| Compound | Space group | Case | Theory | Remark | Result | lab value |
|---|---|---|---|---|---|---|
| Ca2Cu3SbO6 | R-3c | (10-11) surface | r2SCAN meta-GGA | perhaps lowered by a distortion | surface energy σ 1.17 J/m² | - |
| FeNi6Ge | Fm-3m | double counting: fixed, bands: r2scan, kelvin: 600 | r2SCAN+DMFT at 600 K with a fixed double counting, paramagnetic, with an assumed rate for phonons | - | ρ_DMFT(600 K) 128 μΩ·cm; thermoelectric power calculated within DMFT at 600 K 10.8 μV K⁻¹ | - |
| Ba2HgS3 | Pnma | - | r2SCAN+rVV10 | - | density ρ 5.67 g/cm3; ΔE vs. competing phases -7 meV atom⁻¹; E_coh per atom 4.16 eV per atom | density = 5.65 g/cm³ (orthorhombic, X-ray density) |
| Y4AsTe3 | Cmmm | - | DFT (PBEsol) | - | bulk modulus B 69 GPa | - |
| Zr2TaTe6 | C2/m | - | r2SCAN meta-GGA | - | shear modulus 16 GPa; Young's modulus E 38 GPa | - |
| LaWBO6 | P21 | - | r2SCAN meta-GGA | - | density ρ 6.18 g/cm3; ΔE vs. competing phases 3 meV atom⁻¹; E_coh per atom 6.81 eV per atom | - |
| TaMo2O6 | P42/mnm | - | r2SCAN meta-GGA | - | highest magnetic moment on any atom 1.00 Bohr magnetons; saturation magnetic polarisation J_s 0.00 T; energy by which FM order is favored over the best competing order -71 meV per magnetic atom | - |
| Ba4P2O (001) surface | Pbca | - | r2SCAN+rVV10 | - | surface energy σ 0.59 J/m² | - |